Formula; Case; Functional; Remark; Energy of the initial state relative to the neutral dangling bond alone and H2S in the gas [eV]; Energy of the transition state relative to the neutral dangling bond alone and H2S in the gas [eV]; Energy of the final state relative to the neutral dangling bond alone and H2S in the gas [eV]
near-interface dangling-bond defect on a Si atom bonded to three O atoms, in SiO2 on the polar (0001)/(000-1) surfaces of 4H-SiC; 4.6 Å into the amorphous SiO2 from interface 1, the Si face, (0001), of 4H-SiC against SiO2, total charge 0, reaction: Si• + H2S → Si-SH + H; r²SCAN+rVV10; "one path at one site in one model; not checked against measurements"; -0.28; 0.01; -0.05